First-principles data

1T-titanium(IV) telluride in P-3m1 was studied in rev-vdW-DF2, where its formation energy per atom equals -0.71 eV per atom. As measured, it has a formation enthalpy of -50.9 kcal/mol.
Rh2Ru in R-3m was studied in r²SCAN, where its bulk elastic modulus equals 299 GPa.
TcReTlO8 in P-1 was studied in HSE06, where its calculated minimum direct energy gap equals 3.07 eV and its calculated Eg (with SOC) equals 2.92 eV.
Within r²SCAN, Cu4Ni3CoV4 in Pm is found to have a calculated energy gap of 0.00 eV.
Within r²SCAN, HfMgBaSe4 in Pnma is found to have a formation energy per atom of -1.76 eV per atom.
Within r²SCAN, ReTa2Ge in P4/nmm is found to have a ρ of 15.80 g/cm3, an energy above the lowest-energy combination of other phases of 156 meV atom⁻¹, a cohesive energy (E_coh) of 7.10 eV per atom and a density of states at the Fermi energy of 0.32 per eV per atom.
Within HSE06, AlBeAg3Si4O12 in Cc is found to have a calculated minimum direct energy gap of 3.50 eV, a calculated Eg (with SOC) of 3.48 eV, a ρ of 3.04 g/cm3 and an energy above the lowest-energy combination of other phases of 62 meV atom⁻¹.
The (0001) surface plane of CsNO3 (caesium nitrate) in P3_1 was studied in r2SCAN+rVV10, where its surface energy γ equals 0.37 J m⁻².
ordered ZnZr0.5Ti1.5O5 in Pbcm was studied in r²SCAN, where its ρ equals 4.56 g/cm3 and its cohesive energy (E_coh) equals 6.14 eV per atom.
ReLaO4F2 in P2_1/c was studied in r2SCAN+rVV10, where its formation energy per atom equals -2.93 eV per atom.
Within r2SCAN+rVV10, WCd2Rb4O2F10 in Pm is found to have a formation energy per atom of -2.75 eV per atom.
Cd18Zr36N19 in Amm2 was studied in r²SCAN, where its bulk elastic modulus equals 132 GPa.
Within r²SCAN, CsNb4O10 in Cm is found to have a formation energy per atom of -2.79 eV per atom.
The (01-15) surface of Ti4Fe3Co in R-3m was studied in r²SCAN, where its work function Φ equals 4.00 eV.
The (0001) surface plane of Sr8K2Te9 in R-3m was studied in HSE06, as a correction to r2SCAN+rVV10, where its ionisation energy (IE) of the most stable crystal face calculated with HSE06 equals 1.61 eV and its E_vac − EC (HSE06) equals -0.89 eV.
Within r²SCAN, TlPd3 in P6_3/mmc is found to have a modulus of rigidity of 36 GPa and a modulus of elasticity of 100 GPa.
Within r²SCAN, Sn2IrLi5 in P-4m2 is found to have a ρ of 5.89 g/cm3, an energy above the lowest-energy combination of other phases of 25 meV atom⁻¹, a cohesive energy (E_coh) of 3.10 eV per atom and a density of states at the Fermi energy of 0.37 per eV per atom.
Within r²SCAN, the (101) surface plane of MoVTiN3 in P2_1/m is found to have a surface energy γ of 2.39 J m⁻².
Within r²SCAN, CuNi4Sc in F-43m (remark: the magnetic order is undecided) is found to have a maximum atomic magnetic moment μ_max of 0.31 μB, a saturation magnetization of 0.16 T, an absolute value of the spin polarization at EF of 41 % and an energy of the lowest non-ferromagnetic order relative to the ferromagnetic state of 1 meV per magnetic atom.
Within r²SCAN, low-temperature Ir2LaSi2 is found to have a ρ of 10.91 g/cm3, an energy above the lowest-energy combination of other phases of -87 meV atom⁻¹, a cohesive energy (E_coh) of 6.62 eV per atom and a density of states at the Fermi energy of 0.31 per eV per atom.
Within r2SCAN+rVV10, the (010) surface plane of GaYSrGeO6 in Pc is found to have a surface energy γ of 1.52 J m⁻².
Within r²SCAN, the (110) surface plane of TiTl4O4 in I-4 is found to have a surface energy γ of 0.20 J m⁻².
Within r²SCAN, Al3CuTi2 in R-3m is found to have a cell volume per atom of 15.1 Å3/atom.
Ru2CsSb2 in I4/mmm was studied in r²SCAN, where its formation energy per atom equals -0.23 eV per atom.